[DFT-PBEsol] Ba2RbCsI6 in Pmn21: average bond length from Rb to its 8 closest atoms = 3.820 Å
[DFT-PBEsol] Al2KRbF8 in Cmmm: average bond length from Rb to its 8 closest atoms = 2.876 Å